First-principles data

r2SCAN, of the electrons alone, at long wavelengths gives Li4SnS4 (Pnma) a refractive index of 2.042 and a birefringence of 0.139.

Experiment gives KAlO2 (Pbca) a refractive index of 1.603 (at 589 nm). r2SCAN, of the electrons alone, at long wavelengths predicts that KAlO2 (Pbca) has a refractive index of 1.609 and a birefringence of 0.000.